Simulation summary

1. Fr2 O3 Pb2 (space group I213, no. 199): r2SCAN+rVV10 E above hull 0.0 meV per atom, density 7.90 g/cm3, formation enthalpy with spin-orbit coupling -1.333 eV per atom